Crystal; System; Method; Remark; Core-level C 1s binding energy (from the Fermi level, calibrated to one measured line) [eV]
bare Cu(111) surface; C atom (bonded to O and Co) of intact adsorbed Co(CO)3(NO), coverage 1.14 per nm²; r2SCAN ΔSCF on r2SCAN+rVV10 geometries; its lab check passed, but had no case like this; 286.31